Computed values

## AlN:Sn (P6₃mc) with [Sn] = 6.7×10²⁰ cm⁻³ (1.39% of Al sites), periodically doped with neutral impurities, r2SCAN cell parameters from before doping, excluding SOC
LAK on r2SCAN geometries results
remark: not checked against measurements
mean energy of the majority-spin Sn p level in the conduction band (above the valence band edge): 5.72 eV
bottom of the majority-spin Sn p level in the conduction band (above the valence band edge): 5.58 eV
top of the majority-spin Sn p level in the conduction band (above the valence band edge): 5.78 eV
filling of the majority-spin Sn p level in the conduction band: 0.0 %
share on Sn of the majority-spin Sn p level in the conduction band: 36 %

## Sn-doped AlN (P63mc, 6.25% of Al sites substituted, 3.0×10²¹ cm⁻³), periodically doped with neutral impurities, r2SCAN cell parameters from before doping, excluding SOC
r2SCAN meta-GGA results
remark: not checked against measurements; its carriers are neither clearly free nor bound
mean energy of the majority-spin Sn p level in the conduction band (above the valence band edge): 5.44 eV
bottom of the majority-spin Sn p level in the conduction band (above the valence band edge): 5.00 eV
top of the majority-spin Sn p level in the conduction band (above the valence band edge): 6.08 eV
filling of the majority-spin Sn p level in the conduction band: 0.0 %
share on Sn of the majority-spin Sn p level in the conduction band: 33 %